DFT results

compound & symmetry & case & measured & functional & remark & result \\
\hline
Ag2Hg2PdF18 & P-3 & - & - & DFT (r2SCAN) & - & magnetic moment 0.00 μ_B/atom \\
ordered Cd₀.₇₅Zn₀.₂₅Te & I-42m & - & - & HSE06+D3 & - & calculated minimum direct band gap 1.83 eV; calculated Eg (with SOC) 1.52 eV; calculated density 5.95 g/cm3; E_compound − E_competing phases 2 meV atom⁻¹ \\
As1 S1 Sc1(101) surface & P4/nmm & - & - & DFT (r2SCAN) & - & E_vac − EF 5.20 eV \\
potassium trichlorocuprate(I) (K₂CuCl₃) & Pnma & - & - & r²SCAN+rVV10 & - & hole self-trapping energy 0.42 eV; separation between the STH level and the top of the valence band 1.00 eV \\
Ba1 Nb1 O6 Rb1 Zr1 & F-43m & - & - & DFT (r2SCAN) & - & enthalpy of formation -3.17 eV atom⁻¹ \\
zinc sulphide (ZnS) & Pnma & - & ZnS (phase not stated): band gap = 3.67 eV (bulk) & rev-vdW-DF2 & - & calculated band gap 2.06 eV \\
Cu1 Li1 Lu2 Se4 & Pm & - & - & r²SCAN+rVV10 & - & calculated density 6.70 g/cm3; E_compound − E_competing phases 38 meV atom⁻¹; cohesion energy 4.80 eV atom⁻¹ \\
Ir2 Os1(101) surface & Immm & - & - & RPBE & - & N adsorption energy (RPBE) -0.43 eV; O adsorption energy (RPBE) 0.48 eV; RPBE adsorption energy of N relative to that of O -0.91 eV \\
tricopper arsenide (Cu₃As) & P6₃/mmc & (10-10) slab & - & RPBE & on (10−10), next to As and Cu & dissociative adsorption barrier of gas-phase O₂ (RPBE) 0.33 eV; final-state energy EFS for O₂ dissociation (adjacent fragments, RPBE) -1.70 eV \\
Ag1 Ni4 Zr1 & F-43m & - & - & DFT (r2SCAN) & - & volume per atom 13.0 Å3/atom \\
Al1 Ga2 Ru2 & I4/mmm & - & - & DFT (r2SCAN) & - & shear modulus 93 GPa; tensile modulus 240 GPa \\
Al2 Au4 Co2 Si1 & I4/mmm & - & - & DFT (r2SCAN) & - & enthalpy of formation -0.29 eV atom⁻¹ \\
C2 Ge1 Sn2 Ta4 & P-6m2 & - & - & DFT (r2SCAN) & - & shear modulus 76 GPa; tensile modulus 197 GPa \\
CsLaOs4Si4 & P4/mmm & (001) surface & - & DFT (PBEsol) & - & E_vac − EF 1.39 eV \\
MoO2(TeO3) & P21/m & - & - & r²SCAN+rVV10 & - & enthalpy of formation -1.63 eV atom⁻¹ \\
Tb2MgNi2 & P4/mbm & interstitial H & - & DFT (r2SCAN) & 4f moments left out & binding energy for single-H insertion 0.57 eV; partial atomic volume of a single added H atom -1.4 Å3; H-induced change in net cell magnetic moment (one atom added) 0.00 μ_B \\